We ran r²SCAN+rVV10 on KCd4As3 [R-3m] and found that its K_0 is 41 GPa. When the scandium platinum gallium oxide Sc4PtGaO [Cmcm] is calculated with r²SCAN, the 450 nm reflectance is 41 %, the 550 nm reflectance is 49 %, the 633 nm reflectance is 49 % and the 650 nm reflectance is 49 %. When AmCm3(PO4)4 [Cm] is calculated with r²SCAN, the Bader volume averaged over Am sites is 16.8 Å^3, the Bader basin volume averaged over Cm sites is 16.4 Å^3, the Bader volume averaged over P sites is 2.8 Å^3 and the Bader volume averaged over O sites is 14.7 Å^3. We ran r²SCAN+U+rVV10 shifted to the HSE06 gap on the thallium mercury manganese chloride TlHgMnCl5 [C2/c] and found that its static refractive index n(0) is 1.93, its ion-clamped dielectric constant is 3.72, its optical constant n at 589 nm is 1.99, its birefringence in the long-wavelength limit is 0.049, its birefringence value (Δn) at λ = 589 nm is 0.057 and its Abbe value is 18. We ran r²SCAN+rVV10 on Rb6OCl4 [R-3c] and found that its dE_g/dP is 124 meV/GPa, its calculated band gap volume deformation potential is -2.10 eV, its calculated rate of change of the minimum vertical gap with the natural logarithm of volume is -2.10 eV and its bulk modulus under hydrostatic loading is 16.9 GPa. We ran r²SCAN on the Nb-V-Mo compound NbV3Mo [C2/m] and found that its calculated E_gap is 0.00 eV. When the Ca-Ir-In-Sn compound Ca2Ir4InSn3 [P-4m2] is calculated with r²SCAN, the ħω_p (intraband, unscreened) is 3.62 eV, the lowest principal unscreened plasma frequency is 2.82 eV, the lowest bulk plasmon energy is 13.44 eV, the −Re(ε)/Im(ε) at a wavelength of 633 nm is 0.24, the solar energy absorption of an opaque layer is 40 % and the T_lum (film thickness 10 nm) is 28 %. We ran r²SCAN+rVV10 on the strontium lanthanum gallium sulfide SrLaGaS4 [P21/m] and found that its atomic volume is 24.3 A^3/atom. When the bismuth cobalt iron oxide Bi2CoFeO6 [P4mm] is calculated with r²SCAN+U, the effective mass of electrons in the (001) plane is 2.4 m_e and the electron effective mass along the c axis is 3.2 m_e. When the La-Mg-Ga compound LaMg2Ga6 [Immm] is calculated with r²SCAN, the volume-normalised absorption cross-section of a small spherical particle in water over 400–700 nm is 9.6 μm²/μm³ and the volume-normalised absorption cross-section of a small spherical particle in water over 700–1350 nm is 3.3 μm²/μm³. When the La-Cu-Ga compound La6CuGa5 [Cmmm] is calculated with r²SCAN, the CIE L* is 82, the a* value is -3, the CIE b* is 1 and the C*_ab is 4. We ran r²SCAN on the Ca-Ga-Al compound CaGaAl [P4/nmm] and found that its ΔH_f is -0.47 eV/atom. When the Mg-Rh compound Mg11Rh2 [I-43m] is calculated with r²SCAN (remark: metallic, and in good metals electrons carry most of the heat), the bulk/shear modulus ratio is 1.88, the longitudinal speed of sound is 5.59 km s⁻¹, the S-wave velocity V_S is 3.12 km s⁻¹, the average speed of sound is 3.47 km s⁻¹, the Debye temperature is 385 K and the minimum lattice thermal conductivity is 0.91 W m-1 K-1. We ran r²SCAN+rVV10 on TlCuTe [P-6m2] and found that its calculated E_gap is 0.00 eV. We ran r²SCAN+U on the rubidium thallium molybdenum fluoride RbTl2MoF6 [P21/c] and found that its depth of the other spin channel's band edge below the valence band maximum is 1.79 eV and its absolute difference between majority- and minority-spin CBM energies is 0.09 eV. We ran r²SCAN on the La-Co-Ga compound La3Co2Ga3 [C2/m] and found that its average Bader charge of La is 1.22 e, its average Bader charge of Co is -0.74 e and its average Bader charge of Ga is -0.72 e. When the yttrium magnesium nitride Y3MgN [Cmmm] is calculated with r²SCAN, the worst-axis ρ_0λ is 82.9 ×10⁻¹⁶ Ω m². We ran r²SCAN on sodium triborate [Pna21] and found that its ΔH_f is -2.55 eV/atom. In the lab, Na2B6O10 (phase not stated) shows a formation enthalpy of -1094.7 kcal/mol (polycrystal, 298 K, solution calorimetry). We ran r²SCAN on Hf4C2Bi [R-3m] and found that its electronic density of states at the Fermi level N(E_F) is 0.50 per eV per atom. When the lanthanum indium tin bromide LaInSn2Br8 [P2/m] is calculated with r²SCAN+rVV10 shifted to the HSE06 gap, the refractive index along the b axis at 589 nm is 2.30, the refractive index at 589 nm at 42° to the c axis is 2.31 and the refractive index at 589 nm for light polarized at 43° to a is 2.33. When the yttrium iridium carbide YIrC [P42/mmc] is calculated with r²SCAN, the Bader volume averaged over Y sites is 13.9 Å^3, the Bader volume averaged over Ir sites is 23.6 Å^3 and the Bader volume averaged over C sites is 12.1 Å^3. When the magnesium tin telluride Mg3SnTe4 [P2/c] is calculated with r²SCAN+SOC, the energy separation of the spin-split valence bands is 0.00 meV, the k-linear spin-splitting coefficient of the valence band is 0.00 eV Å, the conduction band spin-splitting energy is 0.00 meV and the k-linear conduction-band spin-splitting coefficient is 0.00 eV Å. We ran r²SCAN+rVV10 on C2H2AgClN2S2 [P212121] and found that its conduction-band effective mass is 3.40 m_e. We ran r²SCAN on SrCaLaSbO6 [P-1] and found that its elastic stiffness constant C11 is 200 GPa, its elastic stiffness constant C12 is 113 GPa, its elastic stiffness constant C13 is 80.1 GPa, its elastic stiffness constant C22 is 228 GPa, its elastic stiffness constant C23 is 77.1 GPa and its elastic stiffness constant C33 is 218 GPa.